DFT results

With ωB97M-V//r2SCAN+rVV10, we obtain for C2H2 on am-SiO2 with a surface OH concentration of 4.1×10¹⁴ cm⁻² (coverage 0.69 per nm², reacted: 1 of its C on 1 O, 1 of its C on 1 Si, inserted into a surface bond, and in the surface 1 Si-O bond opened) (remark: the same calculation in r2SCAN+rVV10 missed its lab check; one small patch, and a learned potential made the glass; the surface is metastable, as it has a lower form; other products may be lower) a reaction energy for chemisorption from the gas, with reaction at the surface (negative = exothermic) of -1.17 eV.
With RPBE-D3//r2SCAN+rVV10, we obtain for H2O2 on chlorinated r-TiO2(110) with terminal and bridging Cl densities of 2.6 and 2.6 nm⁻² (coverage 0.87 per nm², reacted: split into OH (on Ti) and OH (on Cl), 1 O-O bond opened) (remark: not checked against measurements; depends on the slab's thickness; other products may be lower) a reaction energy for chemisorption from the gas, with reaction at the surface (negative = exothermic) of -1.82 eV.
Calculations on InMe3 adsorbed on bare bixbyite In2O3(111) (coverage 0.56 per nm², reacted: split into InC2H6 (on O) and CH3 (on O), 1 In-C bond opened) with r2SCAN+rVV10 (remark: not checked against measurements; electrons probably enter the slab's conduction band, so it's sensitive to the cell and method; other products may be lower) yield a reaction energy for chemisorption from the gas, with reaction at the surface (negative = exothermic) of -2.16 eV.
Calculations on SiH2I2 adsorbed on hydroxylated hexagonal La2O3(0001), with 10.0 OH per nm² (coverage 0.83 per nm², reacted: split into SiH2I (on O) and I (on La), 1 I-Si bond opened) with ωB97M-V//r2SCAN+rVV10 (remark: not checked against measurements; one of several forms of this termination; the surface is metastable, as it has a lower form; other products may be lower) yield a reaction energy for chemisorption from the gas, with reaction at the surface (negative = exothermic) of -3.30 eV.
With r2SCAN+rVV10, we obtain for AlHMe2 adsorbed on Si(100)-(2×1), with one Cl on each dimer atom (coverage 0.85 per nm², reacted: split into AlCH4Cl (with Cl from the surface, on Cl) and CH3 (on Si), 1 Al-C bond opened) (remark: not checked against measurements; counts from the monomer, though the vapour can be largely dimers; other products may be lower) a reaction energy for chemisorption from the gas, with reaction at the surface (negative = exothermic) of -1.43 eV.
Calculations on SiH3(NiPr2) adsorbate on a bare α-Al2O3(0001) slab (coverage 0.73 per nm², reacted: split into SiC6H16N (on Al and O) and H (on Al), 1 Si-H bond opened) with rev-vdW-DF2//r2SCAN+rVV10 (remark: not checked against measurements; other products may be lower) yield a reaction energy for chemisorption from the gas, with reaction at the surface (negative = exothermic) of -1.97 eV.
With RPBE-D3//r2SCAN+rVV10, we obtain for CF2 adsorbed on hydroxylated β-Ga2O3(010) with 5.8 terminal OH and 5.8 bridging OH per nm² (coverage 0.73 per nm², reacted: CHOF2 (with OH from the surface, on Ga)) (remark: not checked against measurements; other products may be lower) a reaction energy for chemisorption from the gas, with reaction at the surface (negative = exothermic) of -1.65 eV.
With ωB97M-V//r2SCAN+rVV10, we obtain for SiH4 adsorbed on bare β-Si3N4(10-10) (coverage 0.76 per nm², reacted: split into SiH3 (on N) and H (on Si), 1 Si-H bond opened) (remark: not checked against measurements; other products may be lower) a reaction energy for chemisorption from the gas, with reaction at the surface (negative = exothermic) of -3.89 eV.
With rev-vdW-DF2//r2SCAN+rVV10, we obtain for trifluoroacetylacetone (enol) adsorbed on amorphous HfO2 with 6.7 OH per nm² (coverage 0.84 per nm², reacted: split into C5H4O2F3 (on Hf) and H (on O), 1 O-H bond opened) (remark: not checked against measurements; one small patch, and a learned potential made the glass; other products may be lower) a reaction energy for chemisorption from the gas, with reaction at the surface (negative = exothermic) of -1.68 eV.
Calculations on SiH3(ads) on clean Ir(111) (coverage 0.98 per nm², reacted: split into SiH (on Ir) and 2 × H (on Ir), 2 Si-H bonds opened) with rev-vdW-DF2 (remark: the same calculation in r2SCAN+rVV10 missed its lab check; other products may be lower) yield a reaction energy for chemisorption from the gas, with reaction at the surface (negative = exothermic) of -4.49 eV.
With RPBE-D3//r2SCAN+rVV10, we obtain for SiMeCl3 adsorbed on hydroxylated monoclinic ZrO2(-111), with 4.5 bridging OH per nm² (coverage 0.75 per nm², reacted: split into SiCH3Cl2 (on O and Zr) and Cl (on Zr), 1 Si-Cl bond opened) (remark: not checked against measurements; other products may be lower) a reaction energy for chemisorption from the gas, with reaction at the surface (negative = exothermic) of -1.96 eV.
With rev-vdW-DF2//r2SCAN+rVV10, we obtain for HBr adsorbed on GaN(0001), with OH on three in four of the top Ga atoms and H2O on the rest (coverage 0.95 per nm², reacted: split into Br (unbound) and H (on O), 1 Br-H bond opened) (remark: not checked against measurements; the slab has an unscreened polarization field; the surface is metastable, as it has a lower form; other products may be lower) a reaction energy for chemisorption from the gas, with reaction at the surface (negative = exothermic) of -0.97 eV.
With rev-vdW-DF2//r2SCAN+rVV10, we obtain for HfCp(NMe2)3 adsorbed on hydroxylated rutile SnO2(110), with 4.7 terminal OH and 4.7 bridging OH per nm² (coverage 0.78 per nm², reacted: HfC11H24N3 (with H from the surface, on O)) (remark: not checked against measurements; depends on the slab's thickness; other products may be lower) a reaction energy for chemisorption from the gas, with reaction at the surface (negative = exothermic) of -1.42 eV.
Calculations on CF2 adsorbed on the fluorinated wurtzite ZnO(10-10) surface with a surface F density of 11.9 nm⁻² (coverage 0.75 per nm², reacted: split into CF (on O and Zn) and F (on Zn), 1 C-F bond opened) with ωB97M-V//r2SCAN+rVV10 (remark: not checked against measurements; the surface is metastable, as it has a lower form; other products may be lower) yield a reaction energy for chemisorption from the gas, with reaction at the surface (negative = exothermic) of -2.25 eV.
With r2SCAN+rVV10, we obtain for Hf(OMe)4 adsorbed on TiN(111), with a full layer of O in the places of the next N (coverage 1.08 per nm², reacted: split into HfC3H9O3 (on O) and CH3O (on Ti), 1 Hf-O bond opened) (remark: not checked against measurements; an idealized termination; counts from the monomer, though the vapour can be largely dimers; other products may be lower) a reaction energy for chemisorption from the gas, with reaction at the surface (negative = exothermic) of -2.52 eV.
Calculations on SiH(NMe2)3 adsorbed on bare bixbyite Y2O3(111) (coverage 0.52 per nm², reacted: split into SiC6H18N3 (on O and Y) and H (on Y), 1 Si-H bond opened) with ωB97M-V//r2SCAN+rVV10 (remark: not checked against measurements; other products may be lower) yield a reaction energy for chemisorption from the gas, with reaction at the surface (negative = exothermic) of -2.80 eV.